DFT results

According to DFT (r2SCAN), a neutral vacancy on the chromium sublattice in V2MoCr (space group P4/mmm) (32-atom cell) has a DOS near EF (about ±0.4 eV) of 0.937 states/eV per atom.